First-principles data

C10H2Cl4F3NO2 [P-1, No. 2] by r²SCAN+rVV10 shifted to the HSE06 gap => onset of direct absorption at 1 per μm 3.63 eV, theoretical onset above band gap 0.02 eV, onset of direct absorption at 10 per μm 3.68 eV, direct absorption at 589 nm 0.00 per μm, efficiency of an ideal solar cell 0.5 μm thick by direct absorption 0.8 %
LaAgSb2 [P4/nmm] by r²SCAN+rVV10 => volume 26.4 Å³/atom
K2Ba(SO4)2 [R-3m] by r²SCAN shifted to the HSE06 gap => refractive index at long wavelengths 1.61, electronic permittivity 2.60, refractive index at 589 nm 1.62, birefringence at long wavelengths 0.003, birefringence at 589 nm 0.004, Abbe number 81
BiBr12La7 [R-3m, No. 166] by r²SCAN+rVV10 => electrons per atom (filled shells, Bi 6p) 3.8, band centre from the Fermi level (filled shells, Bi 6p) -2.19 eV, electrons per atom (filled shells, Br 4p) 5.3, band centre from the Fermi level (filled shells, Br 4p) -5.35 eV
GeNi5Se2 [I4/mmm, No. 139] by r²SCAN+rVV10 => states at the Fermi level 0.43 per eV per atom
Bi2Na3PuTe6 [C2/m, No. 12] by r²SCAN+rVV10 => mean electron effective mass 14.00 m_e
Ba2CuNi2 [R-3m, No. 166] by r²SCAN+rVV10 => mean Bader basin volume (Ba) 44.2 Å³, mean Bader basin volume (Ni) 16.5 Å³, mean Bader basin volume (Cu) 17.4 Å³
Nb2S3 [C2/m, No. 12] by DFT-r2SCAN => nearest neighbours (Nb–S) 2.45 Å
F11OV3 [P21, No. 4] by r²SCAN+U+rVV10 shifted to the HSE06 gap => onset of direct absorption at 1 per μm 3.59 eV, theoretical onset above band gap 0.05 eV, onset of direct absorption at 10 per μm 4.11 eV, direct absorption at 589 nm 0.00 per μm, efficiency of an ideal solar cell 0.5 μm thick by direct absorption 0.9 %
Sc3Se [I-4] by DFT-r2SCAN => magnetisation 0.085 T, spin polarisation at Fermi level 26 %
Y2MnCoSi2 [P-4m2] by DFT-r2SCAN => Curie temperature 488 K, mean field temperature 758 K, Curie Weiss temperature 97 K, magnon bandwidth 499 meV
KEuS2 [R-3m] by r²SCAN+rVV10 => bulk modulus 42 GPa